Simulation summary

gaseous W(O)Et4, name: tetraethyloxotungsten by G0W0@ωB97X-D3(BJ)//ωB97X-D3(BJ) (remark: not checked against measurements) => binding energy of occupied level 19 counted down from the HOMO, degenerate levels counted once 19.4 eV, binding energy of occupied level 20 counted down from the HOMO, degenerate levels counted once 20.1 eV, binding energy of occupied level 21 counted down from the HOMO, degenerate levels counted once 23.7 eV, binding energy of occupied level 22 counted down from the HOMO, degenerate levels counted once 24.1 eV, binding energy of occupied level 23 counted down from the HOMO, degenerate levels counted once 27.3 eV
gaseous ScCl2(NHtBu), name: (tert-butylamido)dichloroscandium by G0W0@ωB97X-D3(BJ)//ωB97X-D3(BJ) (remark: not checked against measurements) => binding energy of occupied level 19 counted down from the HOMO, degenerate levels counted once 27.4 eV, binding energy of occupied level 20 counted down from the HOMO, degenerate levels counted once 39.6 eV
gaseous Co(OAc)3, name: tris(acetato)cobalt by G0W0@ωB97X-D3(BJ)//ωB97X-D3(BJ) (remark: not checked against measurements) => binding energy of occupied level 19 counted down from the HOMO, degenerate levels counted once 30.3 eV, binding energy of occupied level 20 counted down from the HOMO, degenerate levels counted once 33.6 eV
gaseous Mn(allyl), name: (allyl)manganese by G0W0@ωB97X-D3(BJ)//ωB97X-D3(BJ) (remark: not checked against measurements) => binding energy of occupied level 19 counted down from the HOMO, degenerate levels counted once 21.6 eV, binding energy of occupied level 20 counted down from the HOMO, degenerate levels counted once 25.2 eV
gaseous La(iPrCp), name: (isopropylcyclopentadienyl)lanthanum by G0W0@ωB97X-D3(BJ)//ωB97X-D3(BJ) (remark: not checked against measurements; a ground state's spin is unsure; spin-contaminated) => binding energy of occupied level 19 counted down from the HOMO, degenerate levels counted once 25.0 eV, binding energy of occupied level 20 counted down from the HOMO, degenerate levels counted once 25.2 eV, binding energy of occupied level 21 counted down from the HOMO, degenerate levels counted once 27.2 eV
gaseous Co(EtCp)2, name: bis(ethylcyclopentadienyl)cobalt by G0W0@ωB97X-D3(BJ)//ωB97X-D3(BJ) (remark: not checked against measurements) => binding energy of occupied level 19 counted down from the HOMO, degenerate levels counted once 13.6 eV, binding energy of occupied level 20 counted down from the HOMO, degenerate levels counted once 13.7 eV, binding energy of occupied level 21 counted down from the HOMO, degenerate levels counted once 13.7 eV, binding energy of occupied level 22 counted down from the HOMO, degenerate levels counted once 13.7 eV, binding energy of occupied level 23 counted down from the HOMO, degenerate levels counted once 14.4 eV, binding energy of occupied level 24 counted down from the HOMO, degenerate levels counted once 15.1 eV
gaseous Mo(CO)5(SMe2), name: pentacarbonyl(dimethyl sulfide)molybdenum by G0W0@ωB97X-D3(BJ)//ωB97X-D3(BJ) (remark: not checked against measurements) => binding energy of occupied level 19 counted down from the HOMO, degenerate levels counted once 18.8 eV, binding energy of occupied level 20 counted down from the HOMO, degenerate levels counted once 20.5 eV, binding energy of occupied level 21 counted down from the HOMO, degenerate levels counted once 23.6 eV, binding energy of occupied level 22 counted down from the HOMO, degenerate levels counted once 25.9 eV, binding energy of occupied level 23 counted down from the HOMO, degenerate levels counted once 33.6 eV, binding energy of occupied level 24 counted down from the HOMO, degenerate levels counted once 34.3 eV
gaseous Rh(C5Me5), name: (pentamethylcyclopentadienyl)rhodium by G0W0@ωB97X-D3(BJ)//ωB97X-D3(BJ) (remark: not checked against measurements) => binding energy of occupied level 19 counted down from the HOMO, degenerate levels counted once 19.7 eV, binding energy of occupied level 20 counted down from the HOMO, degenerate levels counted once 22.6 eV, binding energy of occupied level 21 counted down from the HOMO, degenerate levels counted once 24.0 eV, binding energy of occupied level 22 counted down from the HOMO, degenerate levels counted once 26.4 eV
gaseous Ti(MeCp)Br3, name: tribromo(methylcyclopentadienyl)titanium by G0W0@ωB97X-D3(BJ)//ωB97X-D3(BJ) (remark: not checked against measurements) => binding energy of occupied level 19 counted down from the HOMO, degenerate levels counted once 23.3 eV, binding energy of occupied level 20 counted down from the HOMO, degenerate levels counted once 23.3 eV, binding energy of occupied level 21 counted down from the HOMO, degenerate levels counted once 23.5 eV, binding energy of occupied level 22 counted down from the HOMO, degenerate levels counted once 24.7 eV, binding energy of occupied level 23 counted down from the HOMO, degenerate levels counted once 28.1 eV
gaseous ZrCl3(NMe2), name: trichloro(dimethylamido)zirconium by G0W0@ωB97X-D3(BJ)//ωB97X-D3(BJ) (remark: not checked against measurements) => binding energy of occupied level 19 counted down from the HOMO, degenerate levels counted once 38.1 eV
gaseous PtI4, name: platinum tetraiodide by G0W0@ωB97X-D3(BJ)//ωB97X-D3(BJ) (remark: not checked against measurements) => binding energy of occupied level 19 counted down from the HOMO, degenerate levels counted once 13.6 eV, binding energy of occupied level 20 counted down from the HOMO, degenerate levels counted once 21.1 eV, binding energy of occupied level 21 counted down from the HOMO, degenerate levels counted once 21.1 eV, binding energy of occupied level 22 counted down from the HOMO, degenerate levels counted once 21.8 eV
gaseous CoMe2, name: dimethylcobalt by G0W0@ωB97X-D3(BJ)//ωB97X-D3(BJ) (remark: not checked against measurements) => binding energy of occupied level 19 counted down from the HOMO, degenerate levels counted once 21.4 eV